First-principles data

MnCo2Al (P4/mmm) by PET-OMat-S (machine-learned potential) -> volume 11.5 Å³/atom